DFT results

Crystal & Symmetry & System & Theory & Remark & Result \\
\hline
trigonal Bi2In4S9 & P-3c1 & S_Bi center & r2SCAN with HSE06 band edges & - & no. of unpaired electrons for defect charge +1 0.00; no. of unpaired electrons for defect charge 0 1; no. of unpaired electrons for defect charge -1 0.00; no. of unpaired electrons for defect charge -3 0.00 \\
cubic ZnTe & F-43m & Cr_Zn center & r2SCAN+rVV10 with HSE06 band edges & further charges may be stable & no. of unpaired electrons for defect charge +1 3; no. of unpaired electrons for defect charge 0 4; no. of unpaired electrons for defect charge -1 5 \\
CNAS (Ca3Al3NbSi2O14) & - & V_Si center & r2SCAN with HSE06 band edges & further charges may be stable & no. of unpaired electrons for defect charge 0 0.00; no. of unpaired electrons for defect charge -1 1; no. of unpaired electrons for defect charge -2 0.00; no. of unpaired electrons for defect charge -3 1; no. of unpaired electrons for defect charge -4 0.00 \\
β-MgMoO4 & C2/m & Fe on Mg's site, site 4i at 0.2 0 0.36 & r2SCAN with HSE06 band edges & - & no. of unpaired electrons for defect charge +2 4; no. of unpaired electrons for defect charge +1 5; no. of unpaired electrons for defect charge 0 4; no. of unpaired electrons for defect charge -1 3 \\
hexagonal BaAgSb & P6_3/mmc & Mn_Ag center & r2SCAN+rVV10 with HSE06 band edges & - & no. of unpaired electrons for defect charge +1 5; no. of unpaired electrons for defect charge 0 4 \\
BaCa5Te6 & C2/m & N on Te's site, site 8j at 0.24 0.33 0.74 & r2SCAN+rVV10 with HSE06 band edges & further charges may be stable & no. of unpaired electrons for defect charge +2 1; no. of unpaired electrons for defect charge +1 0.00; no. of unpaired electrons for defect charge -1 0.00 \\
RhF3 & R-3c & F vacancy & r2SCAN with HSE06 band edges & - & no. of unpaired electrons for defect charge +1 0.00; no. of unpaired electrons for defect charge 0 1; no. of unpaired electrons for defect charge -1 0.00 \\
tetragonal SrBe2N2 & I4/mcm & N_i center & r2SCAN with HSE06 band edges & - & no. of unpaired electrons for defect charge +1 2; no. of unpaired electrons for defect charge 0 1; no. of unpaired electrons for defect charge -1 0.00 \\
tetragonal B2CS & I-42d & C_i center & r2SCAN with HSE06 band edges & further charges may be stable & no. of unpaired electrons for defect charge +2 0.00; no. of unpaired electrons for defect charge +1 1; no. of unpaired electrons for defect charge 0 2 \\
monoclinic NbS3 & P2_1/c & N_S center, reduced coordinates (0.13, 0.07, 0.92), position 4e & r2SCAN+rVV10 with HSE06 band edges & - & no. of unpaired electrons for defect charge +1 0.00; no. of unpaired electrons for defect charge 0 1; no. of unpaired electrons for defect charge -1 0.00 \\
monoclinic YScO2Se & P2_1/m & V_O center, reduced coordinates (0.97, 0.25, 0.1), position 2e & r2SCAN with HSE06 band edges & further charges may be stable & no. of unpaired electrons for defect charge +2 0.00; no. of unpaired electrons for defect charge +1 1; no. of unpaired electrons for defect charge 0 0.00 \\
monoclinic MgZn2Se3 & Cc & Zn_Se center, Wyckoff position 4a (0.37, 0.24, 0.63) & r2SCAN with HSE06 band edges & further charges may be stable & no. of unpaired electrons for defect charge +2 0.00; no. of unpaired electrons for defect charge +1 1; no. of unpaired electrons for defect charge 0 0.00; no. of unpaired electrons for defect charge -1 1 \\
monoclinic Sr2GaSiP & P2_1/m & Sn_Ga center & r2SCAN+rVV10 with HSE06 band edges & further charges may be stable & no. of unpaired electrons for defect charge +1 0.00; no. of unpaired electrons for defect charge 0 1 \\
langasite-type La3Ga5SnO14 & - & Ga_Sn center & r2SCAN with HSE06 band edges & By its imaginary polar vibration the perfect crystal would distort at 0 K, and these numbers are for the undistorted form & no. of unpaired electrons for defect charge +2 1; no. of unpaired electrons for defect charge +1 0.00; no. of unpaired electrons for defect charge 0 1; no. of unpaired electrons for defect charge -1 0.00 \\
rhombohedral MgAl2TiO6 & R3 & F_O center, 9b position, fractional coordinates 0.06, 0.7, 0.28 & r2SCAN with HSE06 band edges & further charges may be stable & no. of unpaired electrons for defect charge +1 0.00; no. of unpaired electrons for defect charge 0 1 \\
SrWO4 & P4/nbm & interstitial Sr & r2SCAN with HSE06 band edges & further charges may be stable & no. of unpaired electrons for defect charge +2 0.00; no. of unpaired electrons for defect charge +1 1 \\
rhombohedral CdInPSe & R3m & V_Cd center & r2SCAN+rVV10 with HSE06 band edges & further charges may be stable & no. of unpaired electrons for defect charge +2 0.00; no. of unpaired electrons for defect charge -1 1; no. of unpaired electrons for defect charge -2 0.00 \\
trigonal MgZn4S5 & P3m1 & N_S center, Wyckoff position 1a (0, 0, 0.13) & r2SCAN with HSE06 band edges & further charges may be stable & no. of unpaired electrons for defect charge 0 1; no. of unpaired electrons for defect charge -1 0.00 \\
Ca4LaO(BO3)3 & Cm & O vacancy, site 2a at 0.17 0 0.08 & r2SCAN with HSE06 band edges & - & no. of unpaired electrons for defect charge +2 0.00; no. of unpaired electrons for defect charge +1 1; no. of unpaired electrons for defect charge 0 0.00; no. of unpaired electrons for defect charge -1 1; no. of unpaired electrons for defect charge -2 0.00 \\
HfSnSi2O7 & C2 & Nb on Hf's site & r2SCAN with HSE06 band edges & - & no. of unpaired electrons for defect charge +1 0.00; no. of unpaired electrons for defect charge 0 1; no. of unpaired electrons for defect charge -1 2; no. of unpaired electrons for defect charge -3 2 \\
Rb4ThMo4O16 & C2/c & Ba on Rb's site, site 8f at 0.23 0.25 0.65 & r2SCAN with HSE06 band edges & further charges may be stable & no. of unpaired electrons for defect charge +1 0.00; no. of unpaired electrons for defect charge 0 1 \\
monoclinic Ba2BiSbO6 & C2/m & W_Sb center & r2SCAN with HSE06 band edges & further charges may be stable & no. of unpaired electrons for defect charge +1 0.00; no. of unpaired electrons for defect charge 0 1 \\
tetragonal CuMg2AlSe4 & I-42m & N_Se center & r2SCAN with HSE06 band edges & further charges may be stable & no. of unpaired electrons for defect charge 0 1; no. of unpaired electrons for defect charge -1 0.00 \\
BaPdTeO6 & P312 & Pd on Ba's site & r2SCAN with HSE06 band edges & further charges may be stable & no. of unpaired electrons for defect charge 0 2; no. of unpaired electrons for defect charge -1 1; no. of unpaired electrons for defect charge -2 0.00 \\